First-principles data

* YCuSe2 in P2/m, copper vacancy, in the growth that favours it most: r²SCAN with HSE06 band edges defect formation energy of the 0 charge state for E_F at the valence band edge 0.83 eV, defect formation energy of the -1 charge state for E_F at the valence band edge 0.86 eV
* Ba2TiNbO6 in Fm-3m: r²SCAN+U on-site magnetic moment m_Ti 0.24 Bohr magnetons, on-site magnetic moment m_Nb 0.12 Bohr magnetons
* 4H-SiC, substitutional indium on the carbon site, site 2b at 1/3 2/3 0.44: r²SCAN with HSE06 band edges (remark: further charges may be stable) zero-phonon line (ZPL) for hole capture at q = -1 2.23 eV, Franck–Condon shift for hole capture at charge -1 0.31 eV, ⟨ħω⟩ (h⁺ capture, initial q = -1) 82 meV, lower limit of the Huang-Rhys parameter for hole capture at q = -1 3.8, crossing-point barrier for nonradiative multiphonon hole capture by the center in charge state -1 2.94 eV, peak emission energy E_em for hole capture at charge -1 (if radiative) 1.92 eV
* Zn2Sn2AsP3 in C2, (110) surface, ending in half a plane of Zn over As, from the bulk band edges: DFT (r2SCAN) ionization energy 4.8 eV
* Au2O(SeO3)2 in Pba2, substitutional fluorine on the oxygen site, site 2a at 0 0 0.69: DD-RSH-CAM (remark: further charges may be stable) (1+/0) charge transition level above the VBM 2.21 eV, (1+/0) charge transition level below the CBM 1.94 eV, (0/1−) charge transition level above the VBM 3.06 eV, (0/1−) charge transition level below the CBM 1.10 eV
* SrIn2Se4(0 0 1) in Fddd, a half layer of Se termination above In, In, 4 Se, In, In, 2 Se, 2 Sr, 2 Se, In, In, 4 Se, In, In, 2 Se and 2 Sr, from the bulk band edges: hybrid DFT (HSE06) conduction band minimum below the vacuum level 4.2 eV
* hexagonal NbSi2, dilute Y solute: DFT (r2SCAN) (remark: it replaces Nb; with a chemical potential of -1.61 eV for the replaced atom) dissolution energy from the elemental solute 0.34 eV
* wurtzite-derived Zn2PN3(1 1 0), a half layer of Zn termination above N: DFT (r2SCAN) specific surface energy 2.0 J/m2
* Sr2SnO4 in Cmce, Al on Sn's site: r²SCAN with HSE06 band edges (remark: further charges may be stable) ZPL of the conduction-band-to-defect transition (initial charge state 0) 3.13 eV, Franck–Condon relaxation energy on electron trapping by the 0 charge state 1.26 eV, mean phonon energy ħω for electron capture at q = 0 51 meV, lower bound to the Huang-Rhys S factor for electron capture at a centre in charge state 0 24.6, classical barrier height E_b for radiationless electron capture at defect charge 0 0.69 eV, peak emission energy E_em for electron capture at charge 0 (if radiative) 1.86 eV
* Li7NbO6 in R3, Mg on Li's site, site 3a at 0 0 0: r²SCAN with HSE06 band edges (remark: further charges may be stable; The perfect crystal gains by a distortion that a defect or a carrier set off in another calculation, so it is probably unstable at 0 K, and these numbers are for the undistorted form) (1+/0) charge transition level above the VBM 4.04 eV, (1+/0) charge transition level below the CBM 1.33 eV
* La2CoMnO6(10-14) in R-3, O termination above O and La2CoMnO2, from the bulk band edges: r²SCAN+U conduction band minimum below the vacuum level 4.1 eV
* LaPt5 in P6/mmm, (10-11) surface, ending in half a plane of Pt over Pt and LaPt2: DFT (r2SCAN) Pt surface-atom displacement along the outward normal, referenced to the slab center -0.14 Å
* MgHg4S5(0 0 1) in I-4m2, a half layer of Hg termination above S, Hg, S and Mg, from the bulk band edges: r²SCAN+rVV10 ionization energy 5.7 eV
* CoMoTeO6 in P2_12_12: r²SCAN+U+rVV10 electron affinity E_EA of the free-standing monolayer 4.73 eV, layer thickness z_max − z_min from atomic coordinates 7.50 Å, repeat distance per layer in the bulk 8.76 Å, closest atomic contact between neighboring layers 2.86 Å
* InSn2SbTe5 in Cmc21: r²SCAN+rVV10 first-neighbor distance r(In–Te) 2.74 Å, first-neighbor distance r(Sb–Te) 2.95 Å, first-neighbor distance r(Sn–Te) 3.00 Å
* Aurivillius-phase SrBi2Ta2O9 in Cmc2_1, substitutional nitrogen on the oxygen site, site 8b at 0.16 0.32 0.48: DD-RSH-CAM (remark: further charges may be stable) (3+/1−) charge transition level above the VBM 2.50 eV, (3+/1−) charge transition level below the CBM 2.05 eV